Simulation summary

titanium disilicide [Fddd], randomly placed Ru atoms on Ti sites, 11.9 defects per 100 lattice sites, i.e. 36% of the Ti sublattice / LDA on PBEsol geometries / density of states at the Fermi level 0.35 states/(eV atom)